| Formula | Space group | System | Method | Remark | Step dipole moment per repeat unit (positive when it reduces the work function) [D] |
|---|---|---|---|---|---|
| platinum (Pt) | Fm-3m | open [11-2] step on the (111) surface, obtained from the unreconstructed stepped (354) surface with single-layer steps and 11.1 Å terraces | PBEsol | such dipoles came out smaller than the few measured ones | 0.235 |
| cobalt (Co) | Fm-3m | step edge parallel to [011] between (100) terraces, obtained from the unreconstructed stepped (11 -1 1) surface with single-layer steps and 13.5 Å terraces | RPBE on rescaled PBEsol geometries | such dipoles came out smaller than the few measured ones | 0.041 |